DFT results

B1 TiC (treated as non-magnetic) was studied in r2SCAN+rVV10, where its ΔH$_f$ equals -1.01 eV atom⁻¹. Experiment gives TiC (Fm-3m) a formation enthalpy of -184.5 kJ/mol (298 K).
Within r2SCAN+rVV10, BiInS$_2$ (space group Cmcm) is found to have an atomic volume of 25.2 Å³/atom.
rhombohedral BiAlO$_3$ was studied in r2SCAN for the defects, against the other code's G0W0 band edges, where its p-type limit of E$_F$ − E$_V$(G0W0) equals 1.26 eV and its n-type doping limit below the G0W0 CBM equals 1.20 eV.
Within HSEsol, Bi$_7$V$_8$ReO$_{32}$ (space group P1) is found to have a calculated lowest direct bandgap of 2.06 eV, a D$_{calc}$ of 6.85 g/cc and an energy above the convex hull of competing phases of 68 meV per atom.